DFT results

Task: estimate the r²SCAN result for a monoclinic Ag6Au2Mn(0 0 1) slab (#12) (d_slab = 18.1 Å).
Answer: work function 4.3 eV

Q: What does EV93 give for a (101) film of MgSc4Ag (about 13 Å thick)?
A: The work function is 2.8 eV.

Q: What does r²SCAN give for a (101) thin film of Ir2Ti2Mg (≈11-Å-thick layer with the outermost Ir substituted by Ru, indices in the ordered crystal's lattice basis)?
A: The work function is 3.7 eV.

Task: estimate the PBEsol result for Mo incorporated on the Ti sublattice in 211 MAX phase AlTi2C (sublattice concentration 1/16).
Answer: density of states within about 0.4 eV of the Fermi level 0.402 states/eV per atom

Task: estimate the PBEsol result for Pd incorporated on the Y sublattice in rocksalt YN (#225) (sublattice concentration 1/16) (remark: doubtful).
Answer: net spin moment of the cell 0.407 μB and largest spin moment on one atom 0.194 μB

Task: estimate the PBEsol result for an orthorhombic Ga2BaSi2(1 0 0) slab (#63) (d_slab = 8.5 Å).
Answer: calculated band gap 0.0 eV

Task: estimate the r2SCAN+rVV10 result for the (10-10) surface of Hf3RhCo2Al3 (P-62m) (17.8 Å film).
Answer: density of states within about 0.2 eV of the Fermi level 0.657 states/eV per atom

Q: What does PBEsol give for tetragonal HgCdMg2Se4 (#82)?
A: The elastic constant C33 is 62.13 GPa, the elastic constant C44 is 21.44 GPa, the highest zone-centre vibration of the computed cell is 287.5 cm⁻¹, the Poisson's ratio (Hill average) is 0.365, the longitudinal speed of sound in a polycrystal is 3.662 km/s and the transverse speed of sound in a polycrystal is 1.689 km/s.

Q: What does HSE06 give for orthorhombic Ti4SiCN (#36)?
A: The energy of formation is -1.2 eV/atom.

Task: estimate the HSE06 result for a neutral H vacancy in Sr2AlO3H (I4mm) (35-atom cell).
Answer: calculated widest gap near the Fermi level 2.273 eV, calculated gap between filled and empty levels 1.687 eV, net spin moment of the cell 1 μB and largest spin moment on one atom 0.038 μB

Q: What does HSE06+D3 give for a 2D form of rhombohedral Sb2S2Te (#166) (1-layer-thick film)?
A: The ionization energy is 6.2 eV.

Task: estimate the WC result for cubic GaRhZrMg (#216).
Answer: density of states within about 0.4 eV of the Fermi level 0.443 states/eV per atom

Task: estimate the SCAN+rVV10 result for a 2D form of trigonal MnMg2I6 (#162) (1-layer-thick film).
Answer: energy of formation -1.2 eV/atom

Task: estimate the PBEsol result for a neutral N interstitial in tetragonal Ni3Co3Mn2 (#99) (32-atom supercell, referenced to the pure elements).
Answer: defect formation energy -0.2 eV

Task: estimate the HSE06 result for a monoclinic CuAuF6(0 1 0) slab (#14) (d_slab = 11.0 Å) (remark: doubtful: it includes the strain energy of another functional's geometry).
Answer: surface energy 0.1 J/m2

Q: What does MACE-MPA-0 (machine-learned potential) give for spinel CdAl2O4 (Fd-3m)?
A: The bulk modulus is 166 GPa.

Q: What does r2SCAN+SOC give for an orthorhombic W2B3(1 0 0) slab (#44) (d_slab = 7.6 Å)?
A: The calculated band gap is 0.0 eV.

Q: What does SevenNet-0 (machine-learned potential) give for an orthorhombic Nb2Ti(0 0 1) slab (#63) (d_slab = 11.9 Å)?
A: The surface energy is 2.1 J/m2.

Task: estimate the r²SCAN result for Al incorporated on the B sublattice in AlB2-type YB2 (sublattice concentration 1/16).
Answer: lattice constant a 3.357 Å, lattice constant c 3.909 Å, mean distance from the doped site to its 3 nearest neighbours 2.109 Å and change in volume per atom 4.720 %

Task: estimate the WC result for a hexagonal Mo2VTiN4(11-20) slab (#187) (d_slab = 7.0 Å) (remark: doubtful: it includes the strain energy of another functional's geometry).
Answer: surface energy 3.1 J/m2

Task: estimate the vdW-DF-cx result for monoclinic Ta4HfC3N (#8) (remark: doubtful: it includes the strain energy of another functional's geometry).
Answer: energy of mixing from HfTa4N4 and HfTa4C4 in the I4/m structure 0.154 meV/atom

Q: What does HSE12s give for La9In3C2 (P-3m1)?
A: The density of states within about 0.4 eV of the Fermi level is 0.635 states/eV per atom.

Task: estimate the r²SCAN result for orthorhombic Cu3Nb4 (#65).
Answer: lattice constant a 4.947 Å, lattice constant b 8.560 Å and lattice constant c 5.024 Å

Q: What does LDA give for tetragonal Pd2SrGe2 (#139)?
A: The density of states within about 0.2 eV of the Fermi level is 0.559 states/eV per atom.

Task: estimate the MS0 result for a 2D form of monoclinic Ga2TeSe (#12) (1-layer-thick film) (remark: doubtful: it includes the strain energy of another functional's geometry).
Answer: energy of formation -0.4 eV/atom

Task: estimate the HSEsol result for a tetragonal GaSb(1 0 0) slab (#119) (d_slab = 5.5 Å).
Answer: calculated band gap 0.0 eV
Experimentally, bulk GaSb (zincblende, F-43m) has a band gap of 0.67 eV (300 K).

Task: estimate the SOGGA result for a tetragonal ZnPt3V2(1 1 0) slab (#123) (d_slab = 7.7 Å) (remark: doubtful: it includes the strain energy of another functional's geometry).
Answer: surface energy 2.8 J/m2

Task: estimate the r2SCAN+rVV10 result for monoclinic WSe3 (#11).
Answer: volume 21 Å³/atom

Task: estimate the HSE06 result for monoclinic Ag6RbCsS4 (#12).
Answer: calculated band gap 3.0 eV

Task: estimate the r²SCAN result for monoclinic Nb2TiZnO8 (#3).
Answer: calculated widest gap near the Fermi level 2.967 eV and calculated gap between filled and empty levels 2.967 eV

Task: estimate the rMS-RPBEl result for Ga incorporated on the Mo sublattice in wolframite-type MoMgO4 (#13) (sublattice concentration 1/4).
Answer: net spin moment of the cell 3 μB and largest spin moment on one atom 0.683 μB

Q: What does r²SCAN give for a neutral B interstitial in Zr2PtGa3 (P63/mmc) (36-atom cell)?
A: The density of states within about 0.4 eV of the Fermi level is 0.591 states/eV per atom.